Within PBEsol, Ag3In2CoO6 (space group C2/m) is found to have a hole conductivity effective mass (directional harmonic mean) of 1.199 m0.
Within mBJ, LiZnP (space group F-43m) (+1% biaxial strain in the (001) plane) is found to have a hole conductivity effective mass (directional harmonic mean) of 0.309 m0.
WMo3Se8 (space group Pmm2) (+0.75% biaxial strain in the (010) plane) was studied in GFN1-xTB (tight binding) (remark: doubtful: it relaxed to a cell whose proportions differ from the given one's by over 8%), where its hole conductivity effective mass (directional harmonic mean) equals 0.936 m0, its strain energy equals 1.034 meV/atom and its average in-plane stress (tensile positive) equals 1.151 GPa.
Within PBEsol, tungstyl chloride (space group Pmc2_1) (-2% uniaxial deformation along [100]) (remark: doubtful) is found to have a hole conductivity effective mass (directional harmonic mean) of 1.634 m0.
Within r²SCAN, 2H-carborundum (biaxially strained by -1.5% in the (0001) plane) is found to have a hole conductivity effective mass (directional harmonic mean) of 0.680 m0, a strain energy of 9.484 meV/atom and an average in-plane stress (tensile positive) of -10.09 GPa. In experiments on unstrained SiC (phase not stated), the hole mass is 1 m_e.
Cs2NaBiI6 (space group Fm-3m) (+1.5% biaxial strain in the (111) plane) was studied in r²SCAN (remark: doubtful), where its hole conductivity effective mass (directional harmonic mean) equals 1.032 m0.
titanium(IV) oxide (space group P4_2/nmc) was studied in optB88-vdW (remark: doubtful), where its hole conductivity effective mass (directional harmonic mean) equals 1.218 m0. Experiment gives TiO2 (anatase, I41/amd) a hole mass of 0.8 m_e.
Within PBEsol, GaSc3O6 (space group R3) (remark: doubtful) is found to have a hole conductivity effective mass (directional harmonic mean) of 1.558 m0.
KAu3S2 (space group C2/m) was studied in PBE, where its hole conductivity effective mass (directional harmonic mean) equals 1.997 m0.
WAs2O7 (space group P2_1/c) was studied in PBE, where its hole conductivity effective mass (directional harmonic mean) equals 2.046 m0.
Within WC, Al4P3As (space group I-42m) (biaxially strained by +1% in the (001) plane) is found to have a hole conductivity effective mass (directional harmonic mean) of 0.325 m0.
lanthanum yttriate (space group C2/m) (biaxially strained by -2% in the (001) plane) was studied in mBJ, where its hole conductivity effective mass (directional harmonic mean) equals 2.304 m0.
Within PBE+D3, Ga4AlAs5 (space group Imm2) (-2.25% uniaxial deformation along [100]) is found to have a hole conductivity effective mass (directional harmonic mean) of 0.096 m0.
antifluorite Na2Se (space group Fm-3m) (+2% biaxial strain in the (110) plane, other dimensions held) was studied in GLLB-SC (remark: doubtful), where its hole conductivity effective mass (directional harmonic mean) equals 1.268 m0.
Within PBEsol, Zn2GaAl3O8 (space group Cm) (+2% uniaxial deformation along [010]) (remark: doubtful) is found to have a hole conductivity effective mass (directional harmonic mean) of 1.468 m0.
ZnO (space group P63mc) was studied in PBE, where its hole conductivity effective mass (directional harmonic mean) equals 0.369 m0. Experiment gives ZnO (wurtzite, P63mc) a hole mass of 0.59 m_e.
yttrium monoaluminate (space group C2/m) was studied in WC (remark: doubtful), where its hole conductivity effective mass (directional harmonic mean) equals 1.349 m0.
lithium hexafluoromanganate(IV) (space group P-3m1) (biaxially strained by -2% in the (0001) plane) was studied in PBEsol (remark: doubtful), where its hole conductivity effective mass (directional harmonic mean) equals 5.574 m0.
Within PBE, ScIn3N4 (space group Cm) (biaxially strained by +1.6% in the (001) plane) (remark: doubtful) is found to have a hole conductivity effective mass (directional harmonic mean) of 0.350 m0.
Within PBEsol, a two-dimensional crystal of ZrSSe is found to have a hole conductivity effective mass (directional harmonic mean) of 0.192 m0.
Within PBEsol, CsPbI3 (space group Pm-3m) is found to have a hole conductivity effective mass (directional harmonic mean) of 0.114 m0.
SnHfSiO6 (space group P2) (+3% uniaxial deformation along [010]) was studied in LDA (remark: doubtful), where its hole conductivity effective mass (directional harmonic mean) equals 2.748 m0.
Within LAK, KLaSn2O6 (space group P4/mmm) (+2% uniaxial deformation along [001]) is found to have a hole conductivity effective mass (directional harmonic mean) of 1.764 m0.
Within PBEsol, In5Al2N7 (space group C2) (+0.8% biaxial strain in the (001) plane) is found to have a hole conductivity effective mass (directional harmonic mean) of 0.193 m0, a strain energy of 1.140 meV/atom and an average in-plane stress (tensile positive) of 1.740 GPa.
HgZnS2 (space group P6_3mc) (strained +2.25% in shear between [1-100] and [0001]) was studied in r²SCAN, where its hole conductivity effective mass (directional harmonic mean) equals 0.286 m0, its strain energy equals 0.725 meV/atom and its shear stress τ equals 0.457 GPa.
Cd3Zn3S5Se (space group Cm) (biaxially strained by +0.5% in the (001) plane) was studied in PBEsol, where its hole conductivity effective mass (directional harmonic mean) equals 0.326 m0, its strain energy equals 0.291 meV/atom and its average in-plane stress (tensile positive) equals 0.522 GPa.
Within LDA, GeSi7 (space group R3m) is found to have a hole conductivity effective mass (directional harmonic mean) of 0.202 m0.
SiGe (space group P2_1/m) was studied in r²SCAN, where its hole conductivity effective mass (directional harmonic mean) equals 0.156 m0.
Within LDA, Tl2PbSnF6 (space group P4/mmm) is found to have a hole conductivity effective mass (directional harmonic mean) of 0.261 m0.
Within rev-vdW-DF2, SnO (space group Cmce) is found to have a hole conductivity effective mass (directional harmonic mean) of 0.884 m0.
Within MS2, Al3PAs2 (space group P3m1) is found to have a hole conductivity effective mass (directional harmonic mean) of 0.320 m0.
TiZrO4 (space group R-3m) (at 9 GPa) was studied in PBE, where its hole conductivity effective mass (directional harmonic mean) equals 0.648 m0.